At the GFN1-xTB (tight binding) level, HfGeSi₄N₈ in Pm, no. 6 shows a compression modulus of 126 GPa. At the MACE-MPA-0 (machine-learned potential) level, BiBa₂SbO₄Cl₂ in Amm2, no. 38 shows a compression modulus of 35 GPa. At the MACE-MPA-0 (machine-learned potential) level, ordered MgZnSi₀.₅Ge₀.₅S₄ in C2/m, no. 12 shows a compression modulus of 73 GPa. At the PET-OMAD-S (machine-learned potential) level, ordered In₀.₅Ga₀.₂₅Al₀.₂₅N in Pm, no. 6 shows a compression modulus of 158 GPa. At the DFT (LDA) level, InGaS3 in R3c shows a compression modulus of 88 GPa. According to PET-MAD-S 1.6 (machine-learned potential), ordered Mg₀.₅Hg₀.₅In₂S₄ in F4̄3m, no. 216 has a compression modulus of 71 GPa. According to DFT-PBEsol, La2Zn in I4/mcm has a compression modulus of 43 GPa. At the DFT-r2SCAN level, rock-salt LuSe in Fm-3m shows a compression modulus of 93 GPa. At the MACE-MPA-0 (machine-learned potential) level, InGaAl4N6 in Cm shows a compression modulus of 174 GPa. At the PET-OMat-S (machine-learned potential) level, InGaAl₄As₆ (indium gallium aluminum arsenide) in C222, no. 21 shows a compression modulus of 62 GPa. According to SevenNet-0 (machine-learned potential), the Ti-Co-Ga compound Ti₂Co₃Ga in P6₃/mmc, no. 194 has a compression modulus of 187 GPa. According to MACE-MPA-0 (machine-learned potential), Al₄In₃PAs₆ in Cm, no. 8 has a compression modulus of 69 GPa.